Simulation summary

Task: estimate the evGW@r²SCAN result for Y3AlTe6 (R-3) (at 1 GPa).
Answer: theoretical band gap 1.31 eV

Q: What does r2SCAN give for ScCoC (P42/mmc) (spins alternating (110) planes)?
A: The theoretical band gap is 0.00 eV.

Task: estimate the MACE-MPA-0 (machine-learned potential) result for Ca₂LuPd₇P₃ (I4̄m2, tetragonal).
Answer: lowest optical phonon at the zone centre (negative if imaginary) 45.64 cm⁻¹

Q: What does r2SCAN give for NaCl-type indium(III) phosphide?
A: The density of states within about 0.2 eV of the Fermi level is 0.506 states/eV per atom and the mean Fermi velocity is 7.008 10⁵ m/s.